DFT results

We ran HSE06 hybrid DFT on gallium vacancy near the heterointerface of pseudomorphic Al₀.₅Ga₀.₅N grown on GaN(0001) (4.1 Å into Al₀.₅Ga₀.₅N from interface 1, Ga-face (0001) GaN against Al₀.₅Ga₀.₅N, site bonded to 4 N) (remark: one site in one model; the defect moves or rebonds away from this site; this method missed its lab check) and found that its isotropic N-14 hyperfine coupling constant of the atom with the largest spin density, charge state +2 is 54.1 MHz.
We ran HSE06 hybrid DFT on a V_O–N complex near the m-HfO₂(001)/a-SiO₂ interface (d = 0.8 Å from interface 2 into m-HfO₂) (remark: one site in one model; this method missed its lab check) and found that its isotropic N-14 hyperfine coupling constant of the atom with the largest spin density, charge state 0 is 27.5 MHz.